{"compound": "4H polytype of SiC (P6₃mc) with cadmium substituted for 2.78% of its carbon atoms (1.3×10²¹ dopants per cm³)", "system": "supercell with periodic neutral dopants, hexagonal site neighbouring 4 Si, lattice constants from r2SCAN for the undoped host, 3m site", "method": "DFT (r2SCAN)", "remark": "not checked against measurements; another form is close in energy, and other methods may prefer it", "relative change in lattice parameter c on relaxing the cell [%]": 1.316, "strain normal to the c axis if the cell were allowed to relax [%]": 0.701, "dopant lattice expansion coefficient β = (Δa/a)/N [Å^3]": 6.74, "calculated strain-induced band-gap shift (dopant lattice strain only) [eV]": -0.030}
{"compound": "2H-phase WS2 (P63/mmc) with 4.17% Os-for-W substitution (dopant concentration 7.7×10²⁰ cm⁻³)", "system": "bulk layered crystal, periodic array of neutral dopants, at the undoped r2SCAN+rVV10 lattice, site symmetry mm2", "method": "r2SCAN+rVV10", "remark": "not checked against measurements", "relative change in lattice parameter c on relaxing the cell [%]": -0.065, "strain normal to the c axis if the cell were allowed to relax [%]": 0.088, "dopant lattice expansion coefficient β = (Δa/a)/N [Å^3]": 0.48, "calculated strain-induced band-gap shift (dopant lattice strain only) [eV]": -0.004}